Computed values

r2SCAN+D3(BJ) gives La2Y2O [No. 123] a formation energy of -1.27 eV/atom.

DFT (LDA) gives Ca3Sn2PbTe6 [No. 12] a calculated smallest direct gap of 0.511 eV.